Computed values

An O_i center in Ta5N6 [P63/mcm, hexagonal] (lowest-energy site, O coordinated by 3 Ta and 4 N) was studied in DFT (r2SCAN) (remark: the real crystal is probably full of vacancies, unlike this ideal one), where its smallest ħω of the three localized O modes in a rigid host lattice equals 56 meV, its intermediate ħω of the three localized O modes in a rigid host lattice equals 81 meV and its vibrational quantum hν of O in a rigid host (stiffest of three modes) equals 85 meV.